Simulation summary

the reaction Mo(PhEt)2* → Mo(PhEt)* + PhEt* on Mo(110) precovered with 4.6 H per nm², 1.75 nm² cell, PhEt: ethylbenzene
functional: harmonic transition-state theory on r2SCAN+rVV10//rev-vdW-DF2
remark: the same calculation in rev-vdW-DF2 missed its lab check on clean surfaces' barriers; the path may rise further; only an estimate, as no saddle converged; may be too fast, as any rise to the separated fragments isn't counted
log10 k_f(200 °C) in s⁻¹: -0.4
log10 k_f(300 °C) in s⁻¹: 1.8
log10 k_f(400 °C) in s⁻¹: 3.3

amorphous indium zinc oxide with an atomic In:Zn ratio of 1:2, O atom (bonded to 2 In and 2 Zn; to 3 In and 2 Zn without the defect; 3.07 Å from the defect) at an O vacancy (charge 0; the missing O was bonded to 2 In and 1 Zn; nearest metals In at 1.6 Å, Zn at 1.6 Å, In at 2.1 Å, Zn at 2.9 Å and Zn at 3.2 Å)
functional: LAK on r2SCAN geometries
remark: such values missed their lab check; a learned potential made the glass
C_Q(¹⁷O): -1.93 MHz